the RhSi(011) surface process RhCl3* + H* → RhCl2* + HCl* (terminating layer Si, MnP-type crystal, axis order b < a < c) was studied in optB88-vdW//rev-vdW-DF2 (remark: this method puts whole depositions too far uphill), where its energy of reaction with all species adsorbed separately equals 0.56 eV.
a perovskite SrTiO3/CaZrO3 (111) superlattice (1 and 1 cation planes in turn, stress-free, space group Pc, pseudocubic axes a ≤ b ≤ c) was studied in PBEsol (remark: the same calculation in r2SCAN+rVV10 missed its lab check; the cell is polar, so this may be a frozen ferroelectric's response; omits the quantum motion that keeps real SrTiO3 non-polar), where its polar soft-mode frequency ω_SM along a equals 112 cm⁻¹, its ω_soft (E ∥ b) equals 163 cm⁻¹, its ω_soft (E ∥ c) equals 163 cm⁻¹, its Δε_soft/ε_ion along a equals 0.11, its fraction of the b-axis ionic permittivity due to the soft mode equals 0.10 and its ratio of the soft-mode dielectric strength to the ionic permittivity along c equals 0.10.
gaseous GaBr2I⁺ (doublet, cation of: dibromoiodogallium) was studied in ωB97X-D3(BJ), where its zero point energy (ZPE) equals 0.069 eV.
Within r2SCAN, orthorhombic antipolar ZrO2 (space group No. 61, Pbca) containing germanium on 6.25% of its cation sites (clamped to the polar phase's (111) plane at +1% biaxial strain, in its own lowest orientation, one quasi-random Zr30Ge2O64 cell) (remark: not checked against measurements) is found to have a shortest pseudocubic lattice parameter of 5.068 Å, a middle pseudocubic lattice parameter of 5.118 Å and a length of the longest pseudocubic cell edge of 5.279 Å.
Within HSE06-D3(BJ)//r2SCAN+rVV10 with a ωB97M-V cluster correction, the etch step (*N)2(*NH)SiBr + HF(g) + H2O(g) → (*N)2(*NH)SiF + HBr(g) + H2O(g) (HF replacing Br, with H2O as the proton's relay) on β-Si3N4(0001) (NH2: 6.0 nm⁻², NH: 6.0 nm⁻²) (1.50 nm² cell) (remark: not checked against measurements) is found to have an E_coads (both molecules before reaction, negative when bound) of -1.09 eV, a reaction energy from separated reactants to separated products of -0.47 eV, a reaction energy ΔE_r (free reactants to adsorbed products, desorption excluded) of -1.18 eV and a combined desorption energy of the two volatile products of 0.71 eV.
Within ωB97M-V/SMD//B3LYP-D4 with no outer waters, the aqueous conversion of [NbO2(OH)3]²⁻ (distorted trigonal bipyramidal, singlet) to [NbO3(OH)]²⁻ (tetrahedral, singlet) (balanced by liquid water) (remark: not checked against measurements) is found to have a standard-state Gibbs free energy change (25 °C) of 16.8 kJ/mol.
Within r2SCAN, GaN [P63mc, hexagonal] (wurtzite structure, in shear on (10-10) along [0001], other stresses relaxed) is found to have a deformation energy (21% strain in shear) of 149.6 meV/atom, a deformation energy (24.5% strain in shear) of 201.8 meV/atom, a deformation energy (28% strain in shear) of 260.2 meV/atom and a deformation energy (31.5% strain in shear) of 323.6 meV/atom.
The reaction Mo(CO)6 → Mo(CO)5* + CO at a full inhibitor layer of ethanol (bound by EtOH + OH* → C2H5O* + H2O; 5.4 per nm²) on amorphous Al2O3 film surface with an areal OH density of 7.2/nm² (1.11 nm² cell) was studied in r2SCAN+rVV10 (remark: a surface atom is drawn up, over an unknown barrier; an unconfirmed saddle; one patch of a glass that a learned potential made; the slab has a lower form), where its partial charge of the reacting O atom at the transition state from Bader analysis equals -1.43 e, its partial charge of the reacting Mo atom at the transition state from Bader analysis equals 1.43 e and its partial charge of the reacting C atom at the transition state from Bader analysis equals 1.14 e.
Ia-3 In2O3 with 9.5×10²⁰ Tl atoms/cm³ occupying 3.12% of the In positions (periodic array of neutral dopants, site beside 6 O, at the undoped r2SCAN lattice, site symmetry 2, no spin-orbit coupling) was studied in TASK on r2SCAN geometries (remark: not checked against measurements; another form is close in energy, and other methods may prefer it), where its ratio of free-carrier concentration in the host bands to dopant concentration equals 0.00.
Within HSE06, the complex formed by the Si vacancy and the H interstitial in low quartz (SiO2) (charge -2, spin 1/2, about C1 symmetry, nucleus: Si with 5 O at 1.63 to 1.87 Å, 1.64 Å from the atom with the most spin) (remark: the isotropic part lacks core polarization) is found to have a ²⁹Si a_iso of 48.5 MHz and a ²⁹Si anisotropic hyperfine parameter b (with A∥ = a + 2b) of -1.11 MHz.
Within r2SCAN on r2SCAN+rVV10 geometries, an unsupported w-ZnO(10-10) film (P6_3mc, 6 cation layers) (2×1 cell, with 3 HF taken up on each face per 34 Å² cell) (remark: not checked against measurements; sensitive to the arrangement of H) is found to have a magnitude of the vacuum-level offset between the two faces of 0.02 eV.
Within r2SCAN+rVV10//rev-vdW-DF2, CH3NH* → CH3N* + H* on the Si-terminated NbSi2(10-12) surface (remark: not checked against measurements) is found to have an energy of reaction with all species adsorbed separately of -0.18 eV.
Ni3Sn4 [C2/m, monoclinic] (r2SCAN structure, axes b < c < a) was studied in PBEsol, where its ρλ product (constant mean free path, from the direction-averaged conductivity) equals 14.0 ×10⁻¹⁶ Ω m².
the gas-phase reaction MoOF4 + SiCl(OSiH3)3 → MoOClF3 + SiF(OSiH3)3 (second reactant: a molecular model of a chloride; surface modeled: silica) was studied in transition-state theory with Eckart tunneling on PBE0-D3(BJ)//ωB97X-D3(BJ) (remark: not checked against measurements), where its log10 k at 100 °C (high-pressure limit, k in cm³ molecule⁻¹ s⁻¹) equals -25.9, its log10 k at 200 °C (high-pressure limit, k in cm³ molecule⁻¹ s⁻¹) equals -23.9, its log10 k at 300 °C (high-pressure limit, k in cm³ molecule⁻¹ s⁻¹) equals -22.5 and its log10 k at 400 °C (high-pressure limit, k in cm³ molecule⁻¹ s⁻¹) equals -21.5.
Within r2SCAN, an O atom (bonded to 3 In and 1 Zn; 3.26 Å from the defect) at an O vacancy holding one H (charge +1; as H on metal; the missing O was bonded to 2 In and 2 Zn; nearest metals Zn at 1.9 Å, In at 2.0 Å, In at 2.2 Å, Zn at 2.4 Å and Zn at 3.0 Å) in amorphous 5:1:6 indium-gallium-zinc oxide (remark: not checked against measurements; a learned potential made the glass; without the cell's charged background, about 0.2 eV higher per unit of positive charge; with the core hole its sign may differ) is found to have an initial-state ΔBE(O 1s) vs. the O mean in the defect-free film of 0.44 eV and a defect-induced initial-state shift in the O 1s binding energy of the same atom of 0.07 eV.
the H-loss step CHOH* → HCO* + H* on the ScSi(010) slab (Sc/Si-terminated, bulk cell edges c < a < b) was studied in RPBE//rev-vdW-DF2 (remark: the program warned about an electronic state), where its intrinsic activation energy of the surface step, from the adsorbed reactant equals 0.62 eV.
The F interstitial in bixbyite In2O3 (in its lowest form at each charge) was studied in DD-r2SCAN (remark: the same atoms are lower as another defect; the supercell may bias an open shell's anisotropy; not checked against measurements), where its min eig(P_ij), elastic dipole tensor, q = +1, E_F − E_VBM = 0 (positive for expansion) equals 5.6 eV, its median eigenvalue of P_ij for q = +1 and E_F = E_v (positive = lattice expansion) equals 11.5 eV and its largest eigenvalue of the defect force-dipole tensor at charge +1, with the Fermi level at the valence band edge (positive when the defect expands the lattice) equals 15.9 eV.
Within PBEsol, Zr3AlN [Cmcm, orthorhombic] (r2SCAN structure, axes a < c < b) is found to have a resistivity–mean free path product for transport along a, constant-λ approximation of 8.59 ×10⁻¹⁶ Ω m², a (ρ₀λ)_b, constant mean free path of 46.7 ×10⁻¹⁶ Ω m², a product of bulk resistivity and electron mean free path for current along c, with constant mean free path of 17.5 ×10⁻¹⁶ Ω m² and a ρλ product (constant mean free path, from the direction-averaged conductivity) of 15.4 ×10⁻¹⁶ Ω m².
Within r2SCAN+rVV10//rev-vdW-DF2, Ir3Si4 [Pnma, orthorhombic] (remark: not checked against measurements) is found to have a Gibbs free energy of formation at 200 °C (harmonic approximation) of -0.693 eV atom⁻¹, a Gibbs free energy of formation at 300 °C (harmonic approximation) of -0.693 eV atom⁻¹ and a Gibbs free energy of formation at 400 °C (harmonic approximation) of -0.692 eV atom⁻¹.
Within rev-vdW-DF2, CH3NH/Ru(0001) is found to have a d(N_ads–Ru_surf), shortest of 2.12 Å, a longest C-H bond length in the adsorbate of 1.11 Å, an intra-adsorbate C–N bond length of 1.47 Å and an intra-adsorbate N–H bond length of 1.03 Å.
Within r2SCAN, a Zn atom (bonded to 4 O; 2.70 Å from the defect) at interstitial H (charge -1; as a hydroxyl; nearest metals Zn at 2.4 Å, Ga at 2.4 Å, Ga at 2.5 Å, In at 2.7 Å and Zn at 2.7 Å) in amorphous phase of InGaZnO4 (270 K/ps quench) (remark: such values missed their lab check; a learned potential made the glass; the structure isn't a minimum in HSE06; it may ionize in a larger cell; metals trap two of the electrons, and in HSE06 such forms are almost never as stable as charge +1) is found to have a ⁶⁷Zn quadrupolar coupling constant C_Q of 15.4 MHz and a η_Q of 0.81.
Within PBE0-D3(BJ), the gas-phase reaction SiCl(NH2)3 → SiCl(NH2)2 + NH2 (remark: not checked against measurements) is found to have a BDE at 298 K of 447.3 kJ/mol and an entropy change of the reaction at 298 K and 1 bar of 175 J/(mol K).
Within harmonic transition-state theory on RPBE//rev-vdW-DF2, AlH(CH3)F* → AlHF* + CH3* on Al/Rh-terminated RhAl(110) is found to have a log10(k_1/s⁻¹), forward step, T = 200 °C of 3.5, a log10(k_1/s⁻¹), forward step, T = 300 °C of 5.1, a log10(k_1/s⁻¹), forward step, T = 400 °C of 6.2 and a log10 of the reactive uptake coefficient per gas-surface collision at T = 300 °C of 0.0.
Within ωB97M-V/SMD//B3LYP-D4 with 12 explicit outer waters plus a DLPNO-CCSD(T) correction found without them, the aqueous equilibrium [Sc(H2O)7]³⁺ + NO3⁻ ⇌ [Sc(NO3)(H2O)5]²⁺ + 2 H2O (ligand, in any protonation state: nitrate) (remark: the same calculation in ωB97M-V/SMD missed its lab check; the method's mean absolute error on like measurements is 2.3 log units; a species may have a lower form) is found to have a log K for binding at 25 °C of 4.9.
the Si-O bond-breaking reaction between H2O and Si(OH)F2-OH in liquid water (3 further explicit waters, in pure water, associative path) was studied in LC-ωPBE-D3(BJ)/SMD//B3LYP-D4 (remark: this method missed its lab check; the change with temperature is unreliable; a lower path may exist), where its base-10 logarithm of the per-bond Eyring rate (s⁻¹) in neat water at 80 °C equals 1.8 and its base-10 logarithm of the per-bond Eyring rate (s⁻¹) in neat water at 160 °C equals 2.3.
Within r2SCAN+rVV10, the reaction [C5HF6O2]* + MoO2Cl2 → Cl* + [C5HF6O2]MoO2Cl* at a full inhibitor layer of hexafluoroacetylacetone (enol) (bound by Hhfac → C5HO2F6* + ½ H2; 2.8 per nm²) on clean (100)-oriented TiN surface (1.78 nm² cell) (remark: not checked against measurements; its electronic state is in doubt; other bonds change too) is found to have an energy of the adsorbed products relative to the separated reactants of 0.34 eV.
Within rev-vdW-DF2, stepped Ir(211) with one Ir atom at a depth of 0.7 Å replaced by In (In relaxes off the site) (remark: this method missed its lab check on pure metals) is found to have a ΔE_sub (In from InH3(g) − 3/2 H2(g), Ir to Ir(s)) of -3.48 eV and an energy change on moving the impurity to this site from an equivalent site 4.6 Å below the surface of -2.21 eV.
wurtzite ZnO with Mg on 33.3% of the cation sites ((0001) film at +2% biaxial strain, one quasi-random Zn32Mg16O48 cell) was studied in LDA (remark: not checked against measurements), where its piezoelectrically stiffened longitudinal sound velocity along the c axis equals 6.39 km s⁻¹.
the gas-phase ion-pair formation e⁻ + Mo(NtBu)2(NH2) → Mo(NtBu)(NH2)⁻ + NtBu⁺ (rearranged) + e⁻ was studied in r2SCAN-D4//ωB97X-D3(BJ) (remark: not checked against measurements), where its thermochemical onset at 0 K equals 10.08 eV.
Within rev-vdW-DF2, isolated Y atom on defective free-standing ML 1H-TaS2 (one V_S, upper S sublayer) (at the transition state for passing through) is found to have a z − z_mid, with z_mid the mid-plane of the sheet of -0.08 Å, a q_Bader(Y) of 1.70 e, a m_Hirshfeld(Y) of 0.00 μB, a spin moment of the whole cell (N↑ − N↓) of 0 μB, a distance of closest approach between Y and S atoms of 2.53 Å and a distance of closest approach between Y and Ta atoms of 3.18 Å.
The reaction Si-O + H2 → Si-H + H-O of one molecule with one Si-O bond in a-HfSiO4 (at one 1.61 Å bond picked as typical, with the attacked Si bonded to 4 O, and the leaving O to 2 Si at an angle of 136° to the bond) was studied in r2SCAN+rVV10 (remark: a learned potential made the glass), where its zero-point energy correction to the pre-reaction complex energy (relative to the free gas and the empty glass) equals 0.08 eV.
the gas-phase reaction [MgF2]2 → 2 MgF2 was studied in a collision-limit estimate on PBE0-D3(BJ) (remark: not checked against measurements), where its log10 of the upper limit to the high-pressure-limit rate constant (s⁻¹) at 200 °C equals -10.3, its log10 of the upper limit to the high-pressure-limit rate constant (s⁻¹) at 300 °C equals -5.6 and its log10 of the upper limit to the high-pressure-limit rate constant (s⁻¹) at 400 °C equals -2.3.